Simulation summary

According to r2SCAN, Li replacing Mo in alpha-MoB$_{2}$ (P6/mmm) (1 in 18) (remark: doubtful: the k-mesh, or the interpolation on it, may be too coarse) has a lattice parameter a of 3.026 Å, a unit-cell parameter c of 3.285 Å and a mean dopant–neighbour distance over the 12 closest atoms of 2.352 Å.